According to rev-vdW-DF2, Sn2Ag2Ca3As4 (P-3m1) has an atomic volume of 25.1 A^3/atom.
According to DFT-PBEsol, GaInCu4Zr10 (Cmmm) has an atomic volume of 18.7 A^3/atom.